Calculated properties

With r²SCAN, we obtain for In5Sn (C2/m) a 5p orbital population per Sn atom (occupied states) of 2.4 and an E_F-referenced center of mass of the occupied Sn 5p partial DOS of -2.85 eV. With r²SCAN+rVV10, we obtain for Al1 S3 Si1 (P-31m) a 3p orbital population per Al atom (occupied states) of 1.7, a 3p orbital population per Si atom (occupied states) of 2.3, a 3p orbital population per S atom (occupied states) of 4.6 and a centroid of the occupied S 3p PDOS (E_VBM = 0) of -2.92 eV. With r²SCAN+rVV10, we obtain for C9H12O5 (P-1) a 2p orbital population per C atom (occupied states) of 2.6, a centroid of the occupied C 2p PDOS (E_VBM = 0) of -4.46 eV, a 1s orbital population per H atom (occupied states) of 0.7, a centroid of the occupied H 1s PDOS (E_VBM = 0) of -4.78 eV, a 2p orbital population per O atom (occupied states) of 4.5 and a centroid of the occupied O 2p PDOS (E_VBM = 0) of -3.44 eV. Calculations on La4MgMo2O12 (P-1) with r²SCAN+U yield a 2p orbital population per O atom (occupied states) of 4.8 and a centroid of the occupied O 2p PDOS (E_VBM = 0) of -3.32 eV. With r²SCAN+U, we obtain for Na4Cu3FeO8 (R-3m) a 3d orbital population per Cu atom (occupied states) of 9.0, a centroid of the occupied Cu 3d PDOS (E_VBM = 0) of -4.76 eV, a 3d orbital population per Fe atom (occupied states) of 5.7, a centroid of the occupied Fe 3d PDOS (E_VBM = 0) of -5.53 eV, a 2p orbital population per O atom (occupied states) of 5.1 and a centroid of the occupied O 2p PDOS (E_VBM = 0) of -2.62 eV. With r²SCAN, we obtain for Al2 Co1 Cr1 Ir2 Zr2 (P-4m2) a 4d orbital population per Zr atom (occupied states) of 3.2, an E_F-referenced center of mass of the occupied Zr 4d partial DOS of -3.04 eV, a 3d orbital population per Cr atom (occupied states) of 5.0, an E_F-referenced center of mass of the occupied Cr 3d partial DOS of -2.47 eV, a 3d orbital population per Co atom (occupied states) of 7.8 and an E_F-referenced center of mass of the occupied Co 3d partial DOS of -2.12 eV. Calculations on SrPaMo2O8 (I-4) with r²SCAN+U yield a 2p orbital population per O atom (occupied states) of 4.8 and a centroid of the occupied O 2p PDOS (E_VBM = 0) of -4.35 eV. With r²SCAN, we obtain for Cu4 Ga4 Pd1 (I4/mmm) a 4d orbital population per Pd atom (occupied states) of 9.4, an E_F-referenced center of mass of the occupied Pd 4d partial DOS of -3.67 eV, a 3d orbital population per Cu atom (occupied states) of 9.7, an E_F-referenced center of mass of the occupied Cu 3d partial DOS of -3.46 eV, a 4s orbital population per Ga atom (occupied states) of 1.2 and an E_F-referenced center of mass of the occupied Ga 4s partial DOS of -6.84 eV. Calculations on C15H8F5NO3 (P2_1) with r²SCAN+rVV10 yield a 2p orbital population per C atom (occupied states) of 2.5, a centroid of the occupied C 2p PDOS (E_VBM = 0) of -4.94 eV, a 1s orbital population per H atom (occupied states) of 0.7, a centroid of the occupied H 1s PDOS (E_VBM = 0) of -5.28 eV, a 2p orbital population per O atom (occupied states) of 4.4 and a centroid of the occupied O 2p PDOS (E_VBM = 0) of -4.08 eV. With r²SCAN, we obtain for O6 Ru1 Sc1 Y1 (P-31c) a 2p orbital population per O atom (occupied states) of 4.8 and an E_F-referenced center of mass of the occupied O 2p partial DOS of -2.80 eV. Calculations on Ca2InBi4 (I4/mmm) with r²SCAN+rVV10 yield a 5s orbital population per In atom (occupied states) of 1.6, an E_F-referenced center of mass of the occupied In 5s partial DOS of -4.69 eV, a 5p orbital population per In atom (occupied states) of 1.9, a 6s orbital population per Bi atom (occupied states) of 1.9, an E_F-referenced center of mass of the occupied Bi 6s partial DOS of -10.82 eV and a 6p orbital population per Bi atom (occupied states) of 3.6. Calculations on Pt1 Rh2 Ru2 (P-3m1) with r²SCAN yield a 4d orbital population per Ru atom (occupied states) of 7.1, an E_F-referenced center of mass of the occupied Ru 4d partial DOS of -3.53 eV, a 4d orbital population per Rh atom (occupied states) of 8.1, an E_F-referenced center of mass of the occupied Rh 4d partial DOS of -3.13 eV, a 5d orbital population per Pt atom (occupied states) of 8.9 and an E_F-referenced center of mass of the occupied Pt 5d partial DOS of -3.70 eV. Calculations on Ga1 Pt1 Zr2 (P2_1/m) with r²SCAN yield a 4d orbital population per Zr atom (occupied states) of 2.9, an E_F-referenced center of mass of the occupied Zr 4d partial DOS of -2.20 eV, a 5d orbital population per Pt atom (occupied states) of 8.7, an E_F-referenced center of mass of the occupied Pt 5d partial DOS of -4.24 eV, a 4s orbital population per Ga atom (occupied states) of 1.2 and an E_F-referenced center of mass of the occupied Ga 4s partial DOS of -6.67 eV. With r²SCAN, we obtain for PrCuSb2 (P4/nmm) a 5d orbital population per Pr atom (occupied states) of 2.3, an E_F-referenced center of mass of the occupied Pr 5d partial DOS of -2.59 eV, a 3d orbital population per Cu atom (occupied states) of 9.8, an E_F-referenced center of mass of the occupied Cu 3d partial DOS of -3.11 eV, a 5s orbital population per Sb atom (occupied states) of 1.6 and an E_F-referenced center of mass of the occupied Sb 5s partial DOS of -9.52 eV. With r²SCAN, we obtain for B4 Ba1 Ni6 (P-3m1) a 5p orbital population per Ba atom (occupied states) of 6.0, an E_F-referenced center of mass of the occupied Ba 5p partial DOS of -12.99 eV, a 3d orbital population per Ni atom (occupied states) of 8.8, an E_F-referenced center of mass of the occupied Ni 3d partial DOS of -1.87 eV, a 2p orbital population per B atom (occupied states) of 2.9 and an E_F-referenced center of mass of the occupied B 2p partial DOS of -4.09 eV. With r²SCAN, we obtain for Eu2 Ga9 Rh3 (Cmcm) a 5d orbital population per Eu atom (occupied states) of 2.1, an E_F-referenced center of mass of the occupied Eu 5d partial DOS of -3.10 eV, a 4f orbital population per Eu atom (occupied states) of 6.7, an E_F-referenced center of mass of the occupied Eu 4f partial DOS of -0.35 eV, a 4d orbital population per Rh atom (occupied states) of 8.3 and an E_F-referenced center of mass of the occupied Rh 4d partial DOS of -2.67 eV. Calculations on Ca1 Cl6 La1 Na1 (P-31c) with r²SCAN+rVV10 yield a 5d orbital population per La atom (occupied states) of 1.5, a 4f orbital population per La atom (occupied states) of 0.2, a centroid of the occupied La 4f PDOS (E_VBM = 0) of -0.77 eV, a 3p orbital population per Cl atom (occupied states) of 5.6 and a centroid of the occupied Cl 3p PDOS (E_VBM = 0) of -1.10 eV. Calculations on Si5 Ta6 (Ibam) with r²SCAN yield a 5d orbital population per Ta atom (occupied states) of 4.2, an E_F-referenced center of mass of the occupied Ta 5d partial DOS of -3.09 eV, a 3p orbital population per Si atom (occupied states) of 2.8 and an E_F-referenced center of mass of the occupied Si 3p partial DOS of -4.36 eV. Calculations on Ag1 Ga1 Se4 Zn2 (Pm) with r²SCAN yield a 4d orbital population per Ag atom (occupied states) of 9.8, an E_F-referenced center of mass of the occupied Ag 4d partial DOS of -3.66 eV, a 3d orbital population per Zn atom (occupied states) of 10, an E_F-referenced center of mass of the occupied Zn 3d partial DOS of -7.41 eV, a 4s orbital population per Ga atom (occupied states) of 1.1 and an E_F-referenced center of mass of the occupied Ga 4s partial DOS of -8.15 eV. With r²SCAN+rVV10, we obtain for K2 Se1 Te2 U1 (C2/m) a 3p orbital population per K atom (occupied states) of 6.0, an E_F-referenced center of mass of the occupied K 3p partial DOS of -14.15 eV, a 6d orbital population per U atom (occupied states) of 2.4, a 5f orbital population per U atom (occupied states) of 2.9, an E_F-referenced center of mass of the occupied U 5f partial DOS of -0.82 eV and a 5s orbital population per Te atom (occupied states) of 1.7. Calculations on C2 Ti1 V2 (R-3m) with r²SCAN yield a 3d orbital population per Ti atom (occupied states) of 2.8, a 3d orbital population per V atom (occupied states) of 3.8, an E_F-referenced center of mass of the occupied V 3d partial DOS of -2.45 eV, a 2p orbital population per C atom (occupied states) of 3.3 and an E_F-referenced center of mass of the occupied C 2p partial DOS of -4.08 eV. Calculations on K6MoP4 (P63mc) with r²SCAN+rVV10 yield a 3p orbital population per K atom (occupied states) of 6.0, a centroid of the occupied K 3p PDOS (E_VBM = 0) of -14.31 eV, a 4d orbital population per Mo atom (occupied states) of 5.1, a 3p orbital population per P atom (occupied states) of 4.3 and a centroid of the occupied P 3p PDOS (E_VBM = 0) of -1.30 eV. With r²SCAN, we obtain for Ba2VO3(PO4) (Cm) a 5p orbital population per Ba atom (occupied states) of 5.9, a centroid of the occupied Ba 5p PDOS (E_VBM = 0) of -10.32 eV, a 3d orbital population per V atom (occupied states) of 3.0, a centroid of the occupied V 3d PDOS (E_VBM = 0) of -3.09 eV, a 3p orbital population per P atom (occupied states) of 1.1 and a centroid of the occupied P 3p PDOS (E_VBM = 0) of -4.44 eV. With r²SCAN, we obtain for F13 Sb4 Tl1 (I-4) a 5p orbital population per Sb atom (occupied states) of 1.2, a centroid of the occupied Sb 5p PDOS (E_VBM = 0) of -3.46 eV, a 2p orbital population per F atom (occupied states) of 5.6 and a centroid of the occupied F 2p PDOS (E_VBM = 0) of -3.15 eV. Calculations on CaZrAs2 (R3m) with r²SCAN yield a 4d orbital population per Zr atom (occupied states) of 2.8, a 4s orbital population per As atom (occupied states) of 1.7, an E_F-referenced center of mass of the occupied As 4s partial DOS of -10.60 eV, a 4p orbital population per As atom (occupied states) of 4.2 and an E_F-referenced center of mass of the occupied As 4p partial DOS of -2.54 eV. Calculations on Ba4 Bi3 Mg1 O12 (Im-3m) with r²SCAN yield a 5p orbital population per Ba atom (occupied states) of 5.9, an E_F-referenced center of mass of the occupied Ba 5p partial DOS of -12.32 eV, a 6s orbital population per Bi atom (occupied states) of 1.1, an E_F-referenced center of mass of the occupied Bi 6s partial DOS of -9.93 eV, a 6p orbital population per Bi atom (occupied states) of 1.1 and an E_F-referenced center of mass of the occupied Bi 6p partial DOS of -5.51 eV. Calculations on Be1 Cd1 Te2 (I-42d) with r²SCAN+rVV10 yield a 4d orbital population per Cd atom (occupied states) of 10, a centroid of the occupied Cd 4d PDOS (E_VBM = 0) of -8.40 eV, a 5s orbital population per Te atom (occupied states) of 1.6, a centroid of the occupied Te 5s PDOS (E_VBM = 0) of -11.02 eV, a 5p orbital population per Te atom (occupied states) of 4.6 and a centroid of the occupied Te 5p PDOS (E_VBM = 0) of -2.36 eV. With r²SCAN+U, we obtain for SrCeVO4 (I4mm) a 2p orbital population per O atom (occupied states) of 5.0 and a centroid of the occupied O 2p PDOS (E_VBM = 0) of -4.07 eV. With r²SCAN, we obtain for Ag1 S4 Sn1 Zr1 (Imma) a 4d orbital population per Ag atom (occupied states) of 9.8, an E_F-referenced center of mass of the occupied Ag 4d partial DOS of -3.78 eV, a 4d orbital population per Zr atom (occupied states) of 2.6, a 5s orbital population per Sn atom (occupied states) of 1.5, an E_F-referenced center of mass of the occupied Sn 5s partial DOS of -6.85 eV and a 5p orbital population per Sn atom (occupied states) of 1.8. With r²SCAN+rVV10, we obtain for In1 Sb3 (P4/nmm) a 5s orbital population per In atom (occupied states) of 1.3, an E_F-referenced center of mass of the occupied In 5s partial DOS of -5.26 eV, a 5p orbital population per In atom (occupied states) of 1.8, a 5s orbital population per Sb atom (occupied states) of 1.7, an E_F-referenced center of mass of the occupied Sb 5s partial DOS of -9.11 eV and a 5p orbital population per Sb atom (occupied states) of 3.2. Calculations on Pr2Rh3Ge (R-3m) with r²SCAN yield a 4p orbital population per Ge atom (occupied states) of 2.8 and an E_F-referenced center of mass of the occupied Ge 4p partial DOS of -3.55 eV. With r²SCAN, we obtain for Ba3SrPd (Pm-3m) a 5p orbital population per Ba atom (occupied states) of 6.0, an E_F-referenced center of mass of the occupied Ba 5p partial DOS of -14.38 eV, a 4d orbital population per Pd atom (occupied states) of 9.7 and an E_F-referenced center of mass of the occupied Pd 4d partial DOS of -2.86 eV.